| compound | space group | case | method | remark | result |
|---|---|---|---|---|---|
| InGaNAs | Pmm2 | neutral In vacancy, 32-atom cell | DFT (r2SCAN) | - | near-Fermi-level density of states (DOS, window half-width ≈ 0.4 eV) 0.101 states/eV per atom |
| Ge2Ni3Ti | P6_3/mmc | Sn atom occupying a Ge lattice site (SnGe), 1 out of 12 | hybrid DFT (HSE06) | - | near-Fermi-level density of states (DOS, window half-width ≈ 0.4 eV) 0.486 states/eV per atom |
| Te3Se4 | C2/m | Sb substituting for Se (4-fold site), 1 in 20 | rVV10 | - | near-Fermi-level density of states (DOS, window half-width ≈ 0.4 eV) 0.324 states/eV per atom |
| RaCoTeO6 | P312 | - | DFT (r2SCAN) | - | near-Fermi-level density of states (DOS, window half-width ≈ 0.4 eV) 0.317 states/eV per atom; electron spin polarization in an energy window around E_F -97.85 %; maximum atom-resolved spin moment 0.715 μB |
| C4HfNb2V | I4/mmm | neutral Hf monovacancy (v_Hf), periodic cell with 32 atoms | hybrid DFT (HSE06) | - | near-Fermi-level density of states (DOS, window half-width ≈ 0.4 eV) 0.267 states/eV per atom |
| Mg3AuN | Pm-3m | neutral Mg interstitial, 40-atom cell | hybrid DFT (HSE06) | doubtful | near-Fermi-level density of states (DOS, window half-width ≈ 0.4 eV) 0.262 states/eV per atom |
| Ni3Si8Ti | C2/m | Sb atom occupying a Si lattice site (SbSi) (site 2 of 4), 1 out of 24 | OFR2 | - | near-Fermi-level density of states (DOS, window half-width ≈ 0.4 eV) 0.414 states/eV per atom |
| MoNbS8Zr2 | Imm2 | neutral S monovacancy (VS) (site 4 of 4), periodic cell with 24 atoms | rMS-RPBEl | - | near-Fermi-level density of states (DOS, window half-width ≈ 0.4 eV) 0.401 states/eV per atom |
| CoGe2PdTi2 | Amm2 | - | DFT (PBEsol) | - | near-Fermi-level density of states (DOS, window half-width ≈ 0.4 eV) 0.809 states/eV per atom; electron spin polarization in an energy window around E_F -1.94 %; maximum atom-resolved spin moment 0.457 μB |
| BiGe5La8 | I-4 | Si atom occupying a Ge lattice site (SiGe) (site 1 of 2), 1 out of 10 | r2SCAN+SOC | - | near-Fermi-level density of states (DOS, window half-width ≈ 0.4 eV) 0.597 states/eV per atom |
| SrPd2Ga3 | P6/mmm | - | BEEF-vdW | - | near-Fermi-level density of states (DOS, window half-width ≈ 0.4 eV) 0.485 states/eV per atom |
| S7TaTeW3 | P3m1 | Br atom occupying a S lattice site (BrS) (site 4 of 7), 1 out of 28 | rVV10 | - | near-Fermi-level density of states (DOS, window half-width ≈ 0.4 eV) 0.323 states/eV per atom |
| HfScZr2 | P4/mmm | neutral Zr on the Hf site (ZrHf), periodic cell with 32 atoms | v2-sregTM | - | near-Fermi-level density of states (DOS, window half-width ≈ 0.4 eV) 1.429 states/eV per atom |
| CuMgNiY | F-43m | Cd atom occupying a Mg lattice site (CdMg), 1 out of 8 | HSE12s | - | near-Fermi-level density of states (DOS, window half-width ≈ 0.4 eV) 0.558 states/eV per atom |
| ordered TiNiGe0.75Si0.25 | Pm | Au atom occupying a Ni lattice site (AuNi) (site 1 of 4), 1 out of 8 | vdW-DF2 | - | near-Fermi-level density of states (DOS, window half-width ≈ 0.4 eV) 0.598 states/eV per atom |
| V14WMo | Cmmm | - | hybrid DFT (HSE06) | - | near-Fermi-level density of states (DOS, window half-width ≈ 0.4 eV) 1.093 states/eV per atom |